Formula & Symmetry & Case & Theory & Remark & Result \\
\hline
(100) silicon with a 2×1 dimer reconstruction and every dimer atom singly F-terminated & - & etch step (*Si)2(*SiF)SiF + Cl2(g) → (*Si)2SiClF + *SiClF (Cl2 breaking the Si-Si dimer bond), A_cell = 1.18 nm² & rev-vdW-DF2//r²SCAN+rVV10 & not checked against measurements & adsorption energy E_ads before reaction (negative = exothermic) -0.19 eV \\
amorphous In-Ga-Zn oxide (In:Ga:Zn = 3:1:1) & - & Zn atom (bonded to 6 O; to 5 O without the defect; 3.15 Å from the defect) at an O vacancy with one H 3.6 Å away (charge -1; as H on metal; the missing O was bonded to 2 In and 1 Zn; the metals nearest to the vacant site are In at 1.6 Å, In at 2.1 Å, In at 2.2 Å, Zn at 2.6 Å and Zn at 3.1 Å) & r2SCAN meta-GGA & such values missed their lab check; a learned potential made the glass; it may ionize in a larger cell; metals trap two of the electrons, and in HSE06 such forms are almost never as stable as charge +1 & ⁶⁷Zn C_Q -11.8 MHz; asymmetry parameter of the nuclear quadrupole interaction 0.65 \\
N on O's site with added H near the interface of amorphous SiO2 on amorphous InGaZnO4 (model 2) & - & 3.5 Å into the amorphous InGaZnO4 from interface 2 & TASK & one site in one model; a metastable level in HSE06; the glass itself may hold the carrier; the passivant doesn't stay bonded at the defect; includes a wider rearrangement of the stack; its depth differs with its charge; the same calculation in HSE06 missed its lab check & thermodynamic transition level ε(+3/+2) relative to the valence band maximum of amorphous InGaZnO4 0.67 eV \\
diamond-cubic Ge & Fd-3m & vacancy of Ge next to interstitial F, at the measured lattice, charge 0, spin 1/2, about Cs symmetry, nucleus: F with 1 Ge at 1.81 Å, part of the defect, 2.8 Å from the atom with the most spin & HSE06 hybrid DFT & sensitive to the k-mesh & spin-up minus spin-down electron count in the atom's Voronoi cell 0.041 electrons; l = 0 projected spin population in the atom's PAW sphere 0.001 electrons; l = 1 component of the spin population in the atom's PAW sphere 0.015 electrons \\
the reaction HCOOH* → CHOH* + O* on Ru(0001) precovered with 5.9 O per nm² & - & 1.02 nm² cell & optB88-vdW//rev-vdW-DF2 & the same calculation in rev-vdW-DF2 missed its lab check on clean surfaces' barriers; the barrier may be too high, as the path starts above the reactants' lowest state & activation barrier relative to the adsorbed reactant 1.22 eV; transition-state energy relative to the separately adsorbed products 0.87 eV; transition-state destabilisation relative to the clean surface, both energies referenced to the gas (positive = less stable) 0.41 eV \\
amorphous InGaZnO_x (In/Ga/Zn molar ratio 2/1/1) & - & Ga atom (neighbours O at 1.82, 1.83 and 1.93 Å; H at 1.57 Å; nearest metal In at 3.13 Å; 1.57 Å from the defect) at an O vacancy holding one H (charge -1; as H on metal; the missing O was bonded to 1 In and 2 Ga; nearest metals Ga at 1.9 Å, Ga at 2.0 Å, In at 2.3 Å, In at 3.0 Å and Zn at 3.5 Å) & r²SCAN ΔSCF & not checked against measurements; a learned potential made the glass; it may ionize in a larger cell; metals trap two of the electrons, and in HSE06 such forms are almost never as stable as charge +1; without the cell's charged background, about 0.2 eV higher per unit of positive charge & Ga 2p binding energy relative to the average for gallium in the defect-free film -0.23 eV \\
CH3CH(CH3)OH adsorbed on Ir(111) precovered with 1.9 hfac per nm² & - & 1.61 nm² cell, hfac: hexafluoroacetylacetonate & optB88-vdW//rev-vdW-DF2 & the same calculation in rev-vdW-DF2 missed its lab check on clean surfaces; the clean surface's cell may differ in width & change in E_ads with respect to the pristine surface (positive = less strongly bound) -0.24 eV \\
single Co adatom on the Cu_0.75Ag_0.25 top layer of Cu(100) & - & - & transition-state theory on r²SCAN+rVV10 & not checked against measurements; the added element's arrangement is assumed & rate constant k_hop(25 °C) per path, easiest direction 58 s⁻¹; rate constant k_hop(100 °C) per path, easiest direction 10000 s⁻¹; rate constant k_hop(250 °C) per path, easiest direction 3.9e+06 s⁻¹; rate constant k_hop(400 °C) per path, easiest direction 1e+08 s⁻¹ \\
N diffusion along the coincidence interface of Ir(111) with N-terminated wurtzite AlN(000-1) & - & 4:3 surface unit cells, twist angle 30°, in-plane strain in AlN of 1% and 1% & r2SCAN meta-GGA & this method missed its lab check; an idealized interface & energy of substitutional N above the most favourable N configuration there 1.42 eV; interstitial nitrogen energy relative to the most stable nitrogen state there 0.00 eV \\
GeSe2 (amorphous) & - & reaction Se-Se + CH3OH → Se-OCH3 + H-Se of one molecule with one Se-Se bond, typical homopolar bond of 2.35 Å, target Se with 1 Se and 1 Ge neighbours, departing Se with 1 Se and 1 Ge neighbours, making 97° with the bond & PBE0-D3(BJ) on r²SCAN+rVV10 geometries & the same calculation in r2SCAN+rVV10 missed its lab check on reaction energies; a learned potential made the glass; includes a lasting rearrangement of the glass & E(product) − E(empty glass) − E(free molecule) 1.35 eV \\
amorphous SiO2 with 1.4 free OH per nm² & - & ligand transfer O* + POCl3 → O-POCl2* + Cl*, which hands Cl to a top Si atom (originally bonded to 4 O), 1.45 nm² cell & r²SCAN+rVV10 & not checked against measurements; a lower path may exist; one patch of a glass that a learned potential made; the site is in a strained three-membered ring; the surface is metastable, as it has a lower form & E(TS) − E(adsorbed state) 2.25 eV; ETS − E_separated reactants 1.43 eV; reverse activation barrier, Ea,rev 3.49 eV; largest cumulative energy rise between any state and a later one on the reaction pathway 2.25 eV \\
reaction in water of the HF2⁻ anion with the silicon nitride model compound Si(OH)3-NHSiH3 to break the Si–N bond & - & without additional explicit water molecules, etchant 1 mol L⁻¹, associative route & ωB97M-V/SMD//B3LYP-D4 & this method missed its lab check; with so few waters the separated reactants lie too high, so the etchant seems too reactive & electronic energy of the exit-channel complex relative to the separated-reactant asymptote -106.5 kJ mol⁻¹ \\
hydroxylated (010) face of beta-Ga2O3 bearing 5.8 terminal and 5.8 bridging OH groups per square nanometer & - & surface O atom (bonded to H and Ga, and to Zr of the adsorbate; 0.3 Å below the adsorbate-free surface's top heavy atom) beside the adsorbed product of the step O-H* + Zr(NMe2)4 → O-Zr(NMe2)3* + HNMe2, surface coverage 0.73 nm⁻² & HSE06 ΔSCF on r²SCAN+rVV10 geometries & its lab check passed, but had no case like this; the product may have lower forms & O 1s binding energy (referenced to the vacuum level of the adsorbate-free surface, calibrated to one measured line) 537.09 eV; O 1s binding energy shift relative to the substrate peak 1.34 eV \\
zircon (ZrSiO4) & - & interstitial P (P_i) & r²SCAN with HSE06 band edges & a lower state may be missing; the guest may have taken a host atom's site; an unsure finite-size correction; the host's gap may be too narrow & charge-state transition level (5+/3+) referenced to the VBM 2.77 eV; charge-state transition level (5+/3+) under the CBM 3.67 eV \\
gas-phase dissociation GaCl2(hmds)⁻ → GaCl(hmds)⁻ + Cl & - & hmds: bis(trimethylsilyl)amido & ωB97M-V//ωB97X-D3(BJ) & not checked against measurements & D(0 K) 3.09 eV \\
hydroxylated monoclinic ZrO2(-111), with 4.5 bridging OH per nm² & - & ordered monolayer of the silanetriol C18H40O3Si (O-H* + R-Si(OH)3 → O-Si(OH)2R* + H2O, R = octadecyl), 2.25 molecules per nm², 1 per cell & optB88-vdW on rev-vdW-DF2 geometries & not checked against measurements; the silanes aren't cross-linked; protons moved, so the layer isn't quite the equation's product; includes a rearrangement of the surface & monolayer formation energy per molecule from the uncoated substrate and the vapor (negative values favorable) -3.50 eV \\
polar orthorhombic (Pca21) ZrO2 with N on 3.12% of the anion sites and compensating vacancies on 1.56% of the O sites & - & sharing the in-plane lattice of the polar phase's (111) film at -2% biaxial strain, in the orientation where its own energy is lowest, Zr32O61N2 computational cell & DFT-LDA & not checked against measurements & shortest pseudocubic lattice parameter 4.998 Å; intermediate edge length of the pseudocubic cell 5.020 Å; longest cell edge in the pseudocubic setting 5.164 Å \\
amorphous In-Ga oxide (In:Ga = 1:5) & - & In atom (neighbours O at 2.15, 2.18, 2.18 and 2.25 Å; H at 1.68 Å; nearest metal Ga at 2.84 Å; 1.68 Å from the defect) at an O vacancy holding one H (charge -1; as H on metal; the missing O was bonded to 1 In and 2 Ga; nearest metals Ga at 1.4 Å, Ga at 1.6 Å, In at 2.4 Å, Ga at 2.8 Å and Ga at 3.4 Å) & r2SCAN meta-GGA & such values missed their lab check, which had only other elements; a learned potential made the glass; metals trap two of the electrons, and in HSE06 such forms are almost never as stable as charge +1 & ¹¹⁵In NQCC (C_Q) -413 MHz; asymmetry parameter of the nuclear quadrupole interaction 0.30 \\
clean nickel (111) surface & - & ordered monolayer of the carboxylic acid C7H5F9O2 (R-COOH → RCOO* + ½ H2, R = 1H,1H,2H,2H-perfluorohexyl), molecules packed at 3.21 per nm², 1 to a cell & rev-vdW-DF2 & this kind of calculation missed its lab check; such changes were mostly too negative & coating-induced work function change 0.56 eV \\
non-crystalline In-Ga oxide of metal composition In:Ga = 1:2 & - & O atom (neighbours Ga at 1.80 Å (which has 4 O), In at 2.02 Å (6 O), In at 2.22 Å (7 O)), sample 7, generated by quenching, no defect introduced & HSE06 ΔSCF on r²SCAN geometries & not checked against measurements; a learned potential made the glass & O 1s binding energy relative to the average for oxygen in the defect-free film -0.73 eV \\
clean GaN(0001) with N adatoms, strained by −1.5% in its plane & - & reaction 2 N (adatoms) → N2(g) (desorption of a group V dimer) at two adatoms in neighbouring hollows (bare N and bare N), not counting the cost of moving one adatom there from the 2×2 pattern, 1.02 nm² cell & HSE06-D3(BJ)//r²SCAN+rVV10 & not checked against measurements & reaction energy ΔEr to the isolated products 0.19 eV \\
amorphous In-Zn oxide (In:Zn = 1:5) & - & O atom (neighbours Zn at 1.97 Å (which has 4 O), Zn at 2.01 Å (5 O), Zn at 2.01 Å (4 O), In at 2.21 Å (5 O)), defect-free, quenched sample 4, 1 eV broadening, energy scale calibrated to ZnO's measured peak & r²SCAN with half a core hole & not checked against measurements; a learned potential made the glass & O K-edge XAS peak cross-section (1st of 2 peaks) 1.00 Mb; X-ray absorption cross-section σ at the 2nd of 2 O K-edge peaks 0.83 Mb \\
CuAu-type In0.5Ga0.5As & - & As monovacancy paired with Ga-site Zn (V_As–Zn_Ga), atomically ordered alloy, global-minimum geometry for each charge state q & DD-r²SCAN & not checked against measurements & Ω_rel at q = 0 -12.0 Å3; strain derivative of the formation energy in charge state 0 under tensile biaxial strain in the (001) plane 82 meV/%; lower limit over orientations of the formation energy vs. tensile strain slope, [100] uniaxial stress in the tetragonal setting, charge 0 -27 meV/%; formation energy change per unit tensile strain under uniaxial stress along [100] (tetragonal axes), highest value over orientations, q = 0 107 meV/% \\
non-crystalline Ga-Zn oxide of metal composition Ga:Zn = 5:1 & - & O atom (bonded to 3 Ga; 3.22 Å from the defect) at an O vacancy (charge +2; the missing O was bonded to 3 Ga; nearest metals Ga at 1.9 Å, Ga at 2.2 Å, Ga at 2.3 Å, Ga at 3.0 Å and Ga at 3.5 Å) & r2SCAN meta-GGA & such values missed their lab check; a learned potential made the glass & oxygen-17 quadrupolar coupling C_Q 6.60 MHz; asymmetry parameter of the nuclear quadrupole interaction 0.64 \\